single Ca atom on freestanding 1H-MoS2 monolayer with one S vacancy in the top S layer; r²SCAN+rVV10 (remark: not checked against measurements; an electronic state is unsure); top-to-bottom penetration barrier (Eb) from the as-landed adsorbed state: 7.48 eV; through-sheet diffusion barrier from below, starting at the landing site: 6.33 eV
one S atom on free-standing pristine monolayer 1H-WS2; rev-vdW-DF2 on r²SCAN+rVV10 geometries (remark: r2SCAN+rVV10 missed the one such barrier measured; bonds of the sheet break open; the guest pulls one of the sheet's atoms from its place; the atom probably desorbs more easily than it passes; changing places with one of the sheet's atoms may be far easier; changing places with one of the sheet's atoms is probably far easier; partly strain, at r2SCAN+rVV10's lattice constant); Ea for sheet penetration from the landing site: 5.66 eV